Calculated properties

Within DD-PBE0 on HSE06 geometries, a defect pair of tin substituting for hafnium and lutetium substituting for hafnium in m-HfO2 (charge 0, spin 1/2, about C1 symmetry, nucleus: Lu with 7 O at 2.13 to 2.39 Å, part of the defect, 4.5 Å from the atom with the most spin) is found to have a Voronoi spin population of the atom of 0.010 electrons.
Nitrogen substituting for oxygen in baddeleyite (ZrO2) (O site with Zr coordination number 3 and average bond distance 2.09 Å, supercell moment 1 μB for charge 0, 0 μB for charge -1, metastable atomic arrangement for charge -1) was studied in r2SCAN (remark: one charge is never the lowest (negative U)), where its total mass-weighted distortion ΔQ (0/-1) equals 2.08 amu^½ Å and its maximum atomic displacement between charge states 0 and -1 equals 0.13 angstrom.
Within HSE06, a vacancy on the Ga site near the interface of HfO2 and GaN (0001) (6.1 Å into the GaN from interface 1 (Ga-face (0001) GaN against HfO2), site bonded to 4 N) (remark: one site in one model; a metastable level; the defect moves or rebonds away from this site; this method missed its lab check) is found to have an ε(+3/+2) − E_VBM, GaN of 1.23 eV, a trap level (+3/+2) below EC of GaN of 1.98 eV, a +3/+2 trap level above the valence band edge of amorphous HfO2 of 2.35 eV and a CTL (+3/+2) depth below the a-HfO2 CBM of 3.21 eV.
Within HSE06-D3(BJ)//r²SCAN+rVV10, the reaction SbH3(g) → SbH2* + H* (dissociative adsorption) at the two atoms of one dimer (bare Ge and bare Ge) on clean germanium (001) surface with a 2×1 reconstruction (surface supercell of 2.56 nm²) (remark: not checked against measurements) is found to have a reactant adsorption energy (negative if bound) of -1.01 eV and a reaction energy relative to the separated reactants of -2.09 eV.
Within r2SCAN, a defect pair of lanthanum substituting for aluminum and fluorine substituting for oxygen in corundum (Al2O3) (charge -1, atom: O with 3 Al at 1.83 to 1.86 Å, 1 F at 2.22 Å and 1 La at 2.59 Å, 2.2 Å from the defect) is found to have a ground-state partial charge on oxygen from Bader analysis of -1.62 e and a change in O Bader charge relative to the perfect crystal of 0.05 e.
Rh(cod)(Cp)* → Rh(cyclo[CH2CH2CHCHCH2CHCHCH])(Cp)* + H* on Rh(100) (cod: 1,5-cyclooctadiene) was studied in harmonic transition-state theory on r²SCAN+rVV10//rev-vdW-DF2 (remark: the same calculation in rev-vdW-DF2 missed its lab check on barriers), where its 200 °C forward rate constant, log10(k/s⁻¹) equals 2.3, its 300 °C forward rate constant, log10(k/s⁻¹) equals 4.2, its 400 °C forward rate constant, log10(k/s⁻¹) equals 5.5 and its log10 γ at 300 °C, γ = reaction probability per gas-surface collision equals 0.0.
Within RPBE ΔSCF on r²SCAN+rVV10 geometries, a C atom (in CH3; bonded to 3 H, and to Pt of the surface) of the adsorbed product of the step OMe* → O* + CH3* (earlier: OMe is adsorbed alone) on uncovered (111) face of platinum (adsorbed at an areal density of 0.94/nm²) (remark: the program warned about the relaxation's electronic state; the product may have lower forms) is found to have a C 1s core-level binding energy relative to EF (calibrated against one experimental peak) of 283.07 eV.
Within LDA, wurtzite Zn0.67Mg0.33O:Ga with 4.17% cation-site substitution and 2.08% of cation sites vacant for charge compensation (stress-free, Zn29Mg16Ga2O48 SQS supercell, one configuration) (remark: the same calculation in r2SCAN+rVV10 missed its lab check) is found to have an electronic dielectric constant in the basal plane of 3.95 and a high-frequency relative permittivity ε∞ along c of 4.02.
Within r²SCAN+rVV10, a C atom (bonded to O and Co; one of 2 alike) of intact adsorbed CoCp(CO)2 on uncovered (111) face of aluminum (adsorbed at an areal density of 0.91/nm²) (remark: partly dissociated, with a bond stretched by over 18%) is found to have a bond distance R(C–O) of 1.16 angstrom, a bond distance R(C–Co) of 1.74 angstrom and a Δz above the uppermost heavy atom of the adsorbate-free surface of 2.7 angstrom.
Cu_6 on clean InP(110) (unreacted adsorbed state) was studied in r²SCAN+rVV10 (remark: this method missed its lab check; may include a change of the surface itself; an atom lies within the surface; the two forms lie at unlike depths, so it's no preference of shape; rests on an intact structure that is metastable against reacting with the surface; the flat form isn't level), where its energy of the heaped or upright form relative to the flat-lying form equals 0.25 eV.
Palladium substituting for hafnium in HfZrO4 in Cmmm was studied in DD-RSH-CAM, where its shortest Pd–O bond length, q = 0 equals 2.02 angstrom, its displacement of Pd from the lattice site in charge state 0 equals 0.00 angstrom, its shortest Pd–O bond length, q = -1 equals 2.03 angstrom, its displacement of Pd from the lattice site in charge state -1 equals 0.00 angstrom, its shortest Pd–O bond length, q = -2 equals 2.19 angstrom and its displacement of Pd from the lattice site in charge state -2 equals 0.00 angstrom.
Within rev-vdW-DF2 with HSE06 band edges, vanadium substituting for lead in rhombohedral Pb2ZrTiO6 in R3m (Wyckoff 3a site with 9 O neighbours, mean distance 2.77 Å, chemical potentials set to the elemental phases) (remark: not checked against measurements) is found to have a defect formation energy with EF halfway between the VBM and CBM of -1.07 eV and a favored charge state for the Fermi level at the gap center of 3 e.
Within PBEsol on HSE06 geometries, an N vacancy (charge +1; 3.2 Å into the amorphous Si2N2O from the interface; nearest its centre are Si at 1.5 Å, Si at 1.8 Å and O at 2.4 Å) in a stack of Si2N2O on Si(001) (remark: atoms' shifts narrowly missed their lab check; one small model of the interface) is found to have an initial-state Si 2p BE with the defect minus that without it, for one atom 2.9 Å from the defect center of 0.31 eV, a defect-induced N 1s core-level binding energy shift (initial-state approximation, single atom at 2.9 Å from the defect centre, lower-valued of 2 groups there) of 0.28 eV, a defect-induced initial-state N 1s binding-energy shift for one atom 2.9 Å from the defect center (higher-valued of 2 site types at that distance) of 0.49 eV, a defect-induced N 1s core-level binding energy shift (initial-state approximation, single atom at 3.0 Å from the defect centre, lower-valued of 2 groups there) of 0.08 eV, a defect-induced initial-state N 1s binding-energy shift for one atom 3.0 Å from the defect center (higher-valued of 2 site types at that distance) of 0.52 eV and an initial-state N 1s BE with the defect minus that without it, for one atom 3.2 Å from the defect center of 0.08 eV.
Sn-for-Ru substitution in amorphous Ru46W28N26 (mean of the per-site values) was studied in PBEsol on r²SCAN geometries (remark: not checked against measurements; a learned potential made the glass; only 2 sites gave a value), where its substitution energy with bulk Sn and bulk Ru as reference states equals 0.02 eV.
Within r2SCAN, vacancy-mediated migration of tantalum in trigonal V2N in P-31m (on the V sublattice, in a pair with one V vacancy) (remark: this method missed its lab check) is found to have an activation energy of diffusion at a fixed vacancy concentration of 2.56 eV.
Within LAK on r²SCAN geometries, an O atom (bonded to 1 In and 3 Zn; 3.84 Å from the defect) at an O vacancy holding one H (charge +1; as H on metal; the missing O was bonded to 1 In and 3 Zn; nearest metals In at 1.8 Å, Zn at 2.1 Å, Zn at 2.3 Å, Zn at 3.1 Å and Zn at 3.3 Å) in amorphous In-Zn oxide (In:Zn = 1:1) (remark: such values missed their lab check; a learned potential made the glass; includes a lasting rearrangement of the glass) is found to have a ¹⁷O QCC (C_Q) of 2.84 MHz.
Within r²SCAN+rVV10, the band of the antisymmetric deformation of CH3 bonded to O (6 modes per cell) at the reacting site before the step O-Hf(OMe)3* → O-HfH(OMe)2* + H2C=O (earlier: Hf(OMe)4 monomer binds at O-H and loses OMe as MeOH) on α-cristobalite SiO2(101) with a single-silanol density of 4.9 nm⁻² (simulation cell of 1.6 nm²) (remark: not checked against measurements) is found to have a surface-normal component of the infrared intensity per cell of 9.4 km/mol.
Vacancy-mediated migration of rhodium in cubic ZrC in Fm-3m (substitutional on the C site, paired with V_C) was studied in PBEsol on r²SCAN geometries (remark: the same calculation in r2SCAN missed its lab check), where its activation energy of diffusion at a fixed vacancy concentration equals 2.22 eV.
Within r2SCAN, a C vacancy near the interface of Al2O3 on 4H-SiC(0001) (1.4 Å into the 4H-SiC from interface 1, the Si face, (0001), of 4H-SiC against Al2O3, at a site bonded to 4 Si) (remark: one site in one model; the defect moves or rebonds away from this site; not converged with the cell's size; the same calculation in HSE06 missed its lab check) is found to have a U_eff (q = +3) of 0.01 eV and a U_eff (q = +2) of 1.82 eV.
A Ga atom (bonded to 5 O at 1.85 to 2.22 Å) in amorphous oxide with a metal composition of In:Ga:Zn = 1:2:1 (melt-quench model no. 5, without defects) was studied in LAK on r²SCAN geometries (remark: such values missed their lab check; a learned potential made the glass), where its ⁷¹Ga quadrupolar coupling constant C_Q equals 16.7 MHz.
Within RPBE on rescaled r²SCAN geometries, a freestanding 0.89 nm (001) film of orthorhombic Cu3Al in Pmmn (8-layer slab, symmetric Al/Cu termination with the cut plane 0.77 Å above the nearest Cu layer beneath it, a shorter than b, T = 300 K, transport along [010]) (remark: not checked against measurements) is found to have a width-normalised ballistic conductance for a chemical potential shift of -0.2 eV of 10.2 G₀/nm, a width-normalised ballistic conductance for a chemical potential shift of -0.1 eV of 9.46 G₀/nm, a width-normalised ballistic conductance for a chemical potential shift of +0.1 eV of 9.56 G₀/nm and a width-normalised ballistic conductance for a chemical potential shift of +0.2 eV of 10.0 G₀/nm.
a free-standing HfO2 slab (parent phase: monoclinic P21/c, orientation: (001), cation layers: 6) (2 Al_Hf and 1 V_O in a bare 2×1 cell of 53 Å², dopants in the first subsurface cation layer) was studied in PBEsol on r²SCAN+rVV10 geometries (remark: not checked against measurements), where its energy to dissolve Al from α-alumina, with the displaced host cations forming monoclinic HfO2 equals 0.720 eV per Al and its Δ(E_vac,near − E_vac,far) on doping (faces near to and far from the dopants) equals 0.54 eV.
cyclo[CCHCHCHCH] adsorbed on Ru/Si-terminated CsCl-type RuSi(110) precovered with 14.4 Si per nm² (A = 0.97 nm²) was studied in optB88-vdW//rev-vdW-DF2 (remark: the same calculation in rev-vdW-DF2 missed its lab check on clean surfaces), where its formation energy referenced to gas-phase CH4 and H2 equals 5.69 eV and its adsorption energy penalty vs. the clean surface (positive = weaker binding) equals 0.02 eV.
Within RPBE, S impurity at the Σ9 (114)[1-10] symmetric tilt grain boundary in body-centered cubic W (1 solute atom per 0.85 nm²) (remark: only its sign in r2SCAN was checked against measurements) is found to have a Rice-Wang strengthening energy per solute atom (positive = strengthening, negative = embrittling), solute in its most stable site on either fracture surface of -2.52 eV.
Within PBEsol ΔSCF on r²SCAN+rVV10 geometries, an N atom (in C4H12InN2; bonded to 2 C and In, and to Zn of the surface) of the adsorbed product of the step O-H* + In(NMe2)3 → O-In(NMe2)2* + HNMe2 on hydroxylated wurtzite ZnO(0001) (5.6 bridging OH/nm²) (adsorbed at an areal density of 0.92/nm²) (remark: not checked against measurements; the slab has an unscreened polarization field; the product may have lower forms) is found to have a core-level N 1s binding-energy shift (relative to N bonded to 2 C and In in gaseous In(NMe2)3) of -1.85 eV.
Within PBEsol on HSE06 geometries, a defect pair of a silicon antisite on the carbon site and oxygen substituting for carbon in 4H-SiC (4H polytype, charge +1, spin 1/2, on the hexagonal site of C and the quasi-cubic site of C, about Cs symmetry, nucleus: Si with 4 Si at 2.15 to 2.20 Å, part of the defect, 3.12 Å from the atom with the most spin) (remark: this charge is never the stable one; the isotropic part lacks core polarization) is found to have a ²⁹Si Fermi contact term of 2.95 MHz and a ²⁹Si dipolar hyperfine coupling T (A∥ = a_iso + 2T) of -0.66 MHz.
Mg solute atom at an Ag lattice site, coherent TB on (111), in cubic Ag in Fm-3m was studied in RPBE on rescaled r²SCAN geometries (VASP) (remark: not checked against measurements), where its segregation energy at the site closest to the fault plane (negative = bound) equals -0.009 eV.
gaseous YCl3(PMe3) (name: trichloro(trimethylphosphine)yttrium) was studied in ωB97M-V//ωB97X-D3(BJ), where its weight of P-centered 3p orbitals in the vertical-ionization hole orbital equals 46 %, its weight of Cl-centered 3p orbitals in the vertical-ionization hole orbital equals 16 %, its weight of C-centered 2p orbitals in the vertical-ionization hole orbital equals 10 %, its weight of Y-centered 4d orbitals in the vertical-ionization hole orbital equals 9 %, its weight of H-centered 1s orbitals in the vertical-ionization hole orbital equals 8 % and its weight of P-centered 3s orbitals in the vertical-ionization hole orbital equals 5 %.
An O atom (bonded to 2 In and 1 Ga at 1.91 to 2.25 Å) in amorphous oxide with a metal composition of In:Ga:Zn = 10:1:1 (melt-quench model no. 6, without defects) was studied in LAK on r²SCAN geometries (remark: such values missed their lab check; a learned potential made the glass), where its ¹⁷O QCC (C_Q) equals 4.48 MHz.
SiH3SiH2 adsorbed on Si-terminated CoSi2(111) precovered with 1.8 PF3 per nm² (1.12 nm² cell) was studied in rev-vdW-DF2 (remark: an adsorbed state may be short-lived), where its closest Si(ads)–Co(surf) contact equals 2.27 angstrom, its shortest bond from adsorbate Si to surface Si equals 2.50 angstrom, its closest H(ads)–Si(surf) contact equals 1.75 angstrom, its largest Si-H bond length inside the adsorbate equals 1.66 angstrom and its internal Si-Si bond length of the adsorbate equals 2.36 angstrom.
Within rev-vdW-DF2 on r²SCAN+rVV10 geometries, one Kr atom in amorphous-phase InGaZnO4 (at the minimum-energy site of one simulation cell, centre 2.27 Å from the closest atom of the guest-free glass, closest contact Kr···Zn = 2.65 Å) (remark: not checked against measurements; a learned potential made the glass; bonds of the glass change) is found to have an incorporation energy relative to the isolated gas species (negative if bound) of 1.92 eV.
Within HSE06, a Si atom (bonded to 3 O at 1.62 to 1.68 Å and 1 Si at 2.48 Å; 1.3 Å from the defect's centre; 3.9 Å into the amorphous SiO2 from the interface) at an O vacancy (charge 0; 5.1 Å into the amorphous SiO2 from the interface) in a stack of SiO2 with an underlying Si3N4 layer (remark: one small model of the interface) is found to have a ground-state IAO charge of Si of 1.39 e.